Within HSE, a Cd_Ga center in wurtz-stannite AgCd2GaS4 is found to have a (0/-1) charge transition level above the VBM of 0.39 eV and a (0/-1) charge transition level below the CBM of 1.83 eV.
Within PBE0, the (Mg_Hf + Si_Hf) complex in m-HfO2 (remark: some electrons of Mg_Hf–Si_Hf(-3) may be the host's own) is found to have an Eb ((Mg_Hf-Si_Hf)^-3 formed from Mg_Hf^-2 + Si_Hf^-1, energy cost of separating the pair) of 0.29 eV.
monoclinic Br4OOsTl in C2/m was studied in r2SCAN+rVV10, where its volume equals 24.4 Å³ per atom.
A Te_Sb center in orthorhombic Al2Sb6Sr5 in Pnma (position 8d, fractional coordinates 0.17, 0.56, 0.17, growth limit with the lowest E_form for this defect) was studied in r2SCAN+rVV10 with HSE06 band edges (remark: further charges may be stable), where its energy of defect formation with the Fermi level at the gap centre equals 1.20 eV.